We ran r2SCAN+rVV10 on NaHoTe2 (R-3m) (remark: 4f levels left out) and found that its theoretical band gap is 1.5 eV.